Simulation summary

Crystal; System; Functional; Remark; Arrhenius activation energy for reaction from the adsorbed state (250 °C) [eV]; log10 of the forward rate constant from the adsorbed state (s⁻¹) at 250 °C; log10 of the backward rate constant (s⁻¹) at 250 °C; −k_B d ln k_des/d(1/T) of the gaseous product at 250 °C [eV]; Base-10 logarithm of the product desorption rate constant in s⁻¹ at 250 °C; log10 of the reaction probability at 250 °C
a-SiO₂ with a surface OH coverage of 4.1 per nm²; "reaction O-H* + HfCp2Me2 → O-Hf(C5H5)2Me* + CH4 (HfCp2Me2 = bis(cyclopentadienyl)dimethylhafnium) at a full inhibitor layer of trimethoxy(propyl)silane (bound by Si(nPr)(OMe)3 + H* → SiC5H13O2* + CH4O; 2.8 per nm²), less one molecule per cell,, 1.45 nm² supercell, gas pressure 10 Pa"; transition-state theory on optB88-vdW//r²SCAN+rVV10; "not checked against measurements; one patch of a glass that a learned potential made; the slab has a lower form; with estimated vibrations"; 0.88; 2.4; -13.6; 0.34; 9.3; -6.1